{"formula": "yttrium and tungsten co-doped tetragonal-phase Hf0.5Zr0.5O2 (P42/nmc), at 6.25% and 3.12% of cation sites, respectively", "case": "σ = 0, single SQS configuration, Zr15Hf14Y2WO64", "xc": "r2SCAN+rVV10", "effective number of nearest neighbors of W": 4.5, "average bond length lav of W [Å]": 1.854, "effective number of nearest neighbors of O": 3.3, "average bond length lav of O [Å]": 2.136}